formula	symmetry	system	method	remark	result
tetragonal RbKBrI	P4/mmm	neutral vacancy on the Br sublattice (V_{Br}), 32 atoms/cell	GGA-PBEsol	doubtful: the moment doesn't fit the electron count, so bands are partly filled on this k-mesh	M_tot per cell 0.758 μ_B; highest spin moment of any atom 0.007 μ_B
layered perovskite strontium orthotitanate	-	Na substitutional on Ti (Na_{Ti}), on 1 of 5 sublattice sites	GGA-PBEsol	-	M_tot per cell 3 μ_B; highest spin moment of any atom 0.410 μ_B
rhombohedral Cd3HgZn3S7	R3m	neutral vacancy on the Zn sublattice (V_{Zn}) (site 3 of 3), 42 atoms/cell	r2SCAN+D3(BJ)-ATM	doubtful: the moment doesn't fit the electron count, so bands are partly filled on this k-mesh	M_tot per cell 1.785 μ_B; highest spin moment of any atom 0.305 μ_B
rhombohedral Ca2LaFeO6	R-3	Co substitutional on Fe (Co_{Fe}), on 1 of 4 sublattice sites	PBEsol+U	not the ground state	M_tot per cell 11 μ_B; highest spin moment of any atom 2.852 μ_B
MgLa2GeO6	R-3	Eu substituting for La, 1 in 6	GGA-PBEsol	-	M_tot per cell 6 μ_B; highest spin moment of any atom 6.109 μ_B
Si2S3Se	Cm	Cl substituting for S (site 2 of 3), 1 in 24	LDA	-	M_tot per cell 1 μ_B; highest spin moment of any atom 0.238 μ_B
monoclinic AlSBr	C2/m	neutral antisite S on the Br sublattice (S_{Br}), 36 atoms/cell	r2SCAN+D3(BJ)	doubtful	M_tot per cell 1 μ_B
trigonal BaMnS2O8	P321	neutral vacancy on the O sublattice (V_{O}) (3-fold site), 36 atoms/cell	r²SCAN	-	M_tot per cell 15 μ_B; highest spin moment of any atom 4.394 μ_B